When Sr on W's site in scheelite SrWO4 in I41/a is calculated with r2SCAN with HSE06 band edges, the unpaired electrons (charge 0) is 0.00, the unpaired electrons (charge -1) is 1, the unpaired electrons (charge -2) is 0.00, the unpaired electrons (charge -3) is 1 and the unpaired electrons (charge -4) is 0.00.

We ran r2SCAN with HSE06 band edges on an O-on-F substitution (O(F)) in NaAgZnF4 in No. 74 (8h site at (0, 0.05, 0.24), under the most favorable growth conditions for the defect) (remark: further charges may be stable) and found that its formation energy with Fermi level at valence band top (charge 0) is 2.23 eV and its formation energy with Fermi level at valence band top (charge -1) is 4.14 eV.

When the H interstitial (H(i)) in CdSiAsP in No. 24 (growth conditions most conducive to defect formation) is calculated with r2SCAN with HSE06 band edges, the formation energy with Fermi level in mid gap is 1.46 eV.

When diffusion of Pt-site Si via Pt vacancies in platinum (Pt) is calculated with r2SCAN (remark: The final single points moved r2SCAN's barrier by -0.10 eV, so it depends on the k-points, or on which electronic state a run finds), the migration barrier (in all three dimensions) is 0.33 eV, the activation energy of diffusion is 0.69 eV, the vacancy formation energy is 0.58 eV and the solute-vacancy binding energy (positive if they attract) is 0.22 eV.

When the (110) surface of Nb6O in No. 12 (a half-occupied layer of O termination above Nb) is calculated with r2SCAN, the work function is 3.7 eV.

We ran r2SCAN+U on chromium(II) phosphate (Cr3(PO4)2) in No. 14 and found that its energy above hull is 41 meV/atom and its density is 3.75 g/cm³.

We ran r2SCAN with HSE06 band edges on La on Ca's site in Ca2ZrTiSi2O10 in P-1 (remark: further charges may be stable) and found that its emission width at 300 K (hole capture at charge 0) is 0.70 eV.

When AsTeSe in No. 12 is calculated with r2SCAN+rVV10, the exfoliation energy is 19.6 meV/Å², the exfoliation energy is 109 meV/atom and the layer ionisation energy is 4.85 eV.

We ran PBE0 on Ca on Hf's site next to Nb on Hf's site in monoclinic HfO2 in P21/c (remark: the host may rearrange around Ca_Hf–Nb_Hf(+1)) and found that its transition level above valence band (+1/-1) is 1.34 eV.

We ran r2SCAN+rVV10 on the (0001) surface of In2TeSe in No. 187 (Se termination above In, from the bulk band edges) and found that its ionization energy is 5.2 eV.

When the (401) surface of CaSb2O4 in C2/m (ending in Sb (out of CaSb) over O (out of SbO2), O, SbO (out of SbO2), Ca (out of CaSb) and O, from the bulk band edges) is calculated with r2SCAN+rVV10, the electron affinity is 2.0 eV.

When the (001) surface of TiVO4 in No. 12 (O termination above O and Ti, from the bulk band edges) is calculated with r2SCAN+U, the electron affinity is 4.6 eV.

We ran r2SCAN on a dilute La solute in BaAu2 in P6/mmm (remark: it replaces Ba; with a chemical potential of -2.14 eV for the replaced atom) and found that its heat of solution from its element is -1.94 eV.

When the (001) surface of Ga8Ge in No. 69 (Ga2Ge termination above 3 Ga) is calculated with r2SCAN, the work function is 4.4 eV.

We ran r2SCAN on the (310) surface of Ta5As4 in I4/m (ending in As (out of TaAs) over Ta, As, Ta (out of TaAs) and Ta) and found that its surface energy is 1.4 J/m2.

When the (11-1) surface of lead phosphate (Pb3(PO4)2) in No. 15 (O termination above PbO3, from the bulk band edges) is calculated with HSE06, the ionization energy is 7.5 eV.

We ran r2SCAN with HSE06 band edges on a Cu-on-Ti substitution (Cu(Ti)) in tetragonal barium titanate in No. 99 (remark: further charges may be stable; By its imaginary polar vibration the perfect crystal would distort at 0 K, and these numbers are for the undistorted form) and found that its emission width at 300 K (electron capture at charge -1) is 0.65 eV.

When a neutral F vacancy in IrF4 in Fdd2 (site 16b at 0.12 0.42 0.72, F-rich) is calculated with r2SCAN, the unrelaxed formation energy is 3.40 eV and the change of net moment is 1 μB.

When a F-on-S substitution (F(S)) in niobium trisulfide (NbS3) in No. 14 (on the 4e position, fractional coordinates 0.13, 0.07, 0.92) is calculated with r2SCAN+rVV10 with HSE06 band edges (remark: further charges may be stable), the transition level above valence band (0/-1) is 0.79 eV and the transition level below conduction band (0/-1) is 0.31 eV.

When the H interstitial (H(i)) in BaSrZn2O2Se2 in No. 156 is calculated with r2SCAN with HSE06 band edges, the transition level above valence band (+1/-1) is 2.46 eV and the transition level below conduction band (+1/-1) is 0.68 eV.

We ran r2SCAN on Pt5InP in No. 123 and found that its formation energy is -0.5 eV/atom.

We ran r2SCAN on the (110) surface of tetragonal spinel copper chromite (2 O termination above 2 Cr, from the bulk band edges) and found that its electron affinity is 5.0 eV.

We ran r2SCAN on the (103) surface of MgIr3Ga2 in No. 123 (MgIr3Ga2 termination above MgIr3Ga2) and found that its outer atoms move out from slab middle (Ga) is 0.16 Å and its outer atoms move out from slab middle (Mg) is 0.17 Å.

We ran r2SCAN+rVV10 with HSE06 band edges on S on O's site in SnHPO4 in P21/c (site 4e at 0.49 0.08 0.77) and found that its zero phonon line (electron capture at charge +1) is 3.05 eV, its relaxation energy (electron capture at charge +1) is 1.28 eV, its mean phonon energy (electron capture at charge +1) is 79 meV, its classical barrier to nonradiative capture (electron capture at charge +1) is 0.62 eV, its emission peak if radiative (electron capture at charge +1) is 1.77 eV and its emission width at 300 K (electron capture at charge +1) is 0.78 eV.